Simulation summary

Compound & Space group & System & Method & Remark & Result \\
\hline
Sr-La-Ag compound SrLa5Ag6 & Cmmm & (0 1 0) surface, 8.0 Å thin film & r2SCAN+SOC & - & electronic DOS in a window of about ±0.2 eV centered on the Fermi energy 1.045 states/eV per atom \\
magnesium mercury sulfide MgHgS2 & R-3m & (11-20) surface, 7.9 Å thin film & GGA-PBEsol & - & calculated lowest direct band-gap energy E_dir 2.120 eV \\
Sr4SnSiO8 & F222 & - & r²SCAN & doubtful: two programs disagree under PBEsol & hole conductivity effective mass (directional harmonic mean) 2.701 m_0 \\
Ti-Ag-Zn-In compound TiAgZnIn & P4mm & (1 1 0) surface, 4.2 Å thin film & GGA-PBEsol & - & surface formation energy 1.23 J/m2 \\
Ti3S4Te2 & C2/m & - & PBEsol+DMFT & - & max. long-lived d moment (PM state) 0.088 Bohr magnetons; largest equal-time local magnetic moment of any d shell 1.514 Bohr magnetons; m*/m_band 1.123 \\
Ba2ZnSi2SO6 & P1 & large pair separation & HSE & - & cell parameter a 7.027 angstrom; unit-cell parameter b 7.035 angstrom; c-axis lattice parameter 8.811 angstrom; minimum distance between the two sulfur atoms 4.029 angstrom \\
Hf4ZrC2N3 & I4mm & (1 1 0) surface, 6.8 Å thin film & r²SCAN & - & electronic DOS in a window of about ±0.2 eV centered on the Fermi energy 0.219 states/eV per atom \\
scandium bismuth telluride Sc3BiTe2 & Immm & (0 0 1) surface, 6.2 Å thin film & optB86b-vdW & - & work function φ 3.36 eV \\